Simulation summary

AlGaInAs3(0 1 0) surface (Imm2, no. 44) (d_slab = 10.4 Å) was studied in PBE, where its IP equals 4.96 eV.

Sn2CdPb3TeSe5 (Cmmm, no. 65) was studied in PET-OMat-S (machine-learned potential), where its volume per atom equals 29.2 Å³ per atom.

Within PBE, Y substituting for Nb in NbSi2C3 (P3m1) (25% Y) is found to have an electronic density of states near the Fermi level (within about 0.4 eV) of 0.256 states/eV per atom.

TaNbO5 (Pmn21) was studied in PBEsol, where its mean Nb–neighbor distance (6 nearest neighbors) equals 2.000 Å.

Si_As in In3NPAs (P3m1, no. 156) (substituted fraction x = 1/9) was studied in PBEsol, where its a equals 3.964 Å, its c-axis lattice parameter equals 9.982 Å, its mean dopant–neighbour distance over the 4 closest atoms equals 2.530 Å and its relative change in volume per atom equals -0.285 %.

A two-dimensional crystal of lead selenide (PbSe) (Cmcm, no. 63) (4-layer-thick film) was studied in PBE0@PBE, where its calculated band gap Eg equals 1.97 eV. Experimentally, bulk PbSe (phase not stated) has a band gap of 0.26 eV (300 K, thermal band gap).

Within PBE+D3(BJ), a two-dimensional crystal of Ta2Se5 (Pmmn, no. 59) (1-layer) is found to have an electron band mass of 0.36 m0.

Within PBEsol, Rh2O3(II)-type indium oxide(1 0 0) surface (d_slab = 11.9 Å) is found to have a CBM depth below vacuum of 4.87 eV. In experiments on In2O3 (Ia-3), the electron affinity is 4.3 eV.